Task: estimate the PET-MAD-S 1.6 (machine-learned potential) result for Al3GaIn2P6 (#21).
Answer: lowest optical phonon at the zone centre (negative if imaginary) 75.21 cm⁻¹, mean lattice thermal conductivity at 300 K 24.98 W/(m K) and mean lattice thermal conductivity at 300 K with a single isotope of each element 25.16 W/(m K)

Q: What does DFT-PBEsol give for ordered CaSnSb0.5P0.5 (#99)?
A: The lowest optical phonon at the zone centre (negative if imaginary) is 21.72 cm⁻¹, the resistivity from phonons at 300 K (in the basal plane) is 22.52 μΩ cm, the resistivity from phonons at 300 K (along c) is 156.9 μΩ cm, the electron-phonon coupling constant λ is 0.431 and the electrons' mean free path at 300 K is 8.733 nm.